DFT results

According to r2SCAN+rVV10, the band of the antisymmetric Ru-O stretch of O bonded to Pt and Ru (one mode per cell) at the reacting site after the step RuO4 → RuO3* + O* on clean (111) surface of platinum (cell area 1.1 nm²) (remark: the product may have lower forms) has a mean length of the bonds involved in the stretch of 1.783 angstrom and a k∥ (Cartesian, interatomic, along the bond) of 24.4 eV/Å².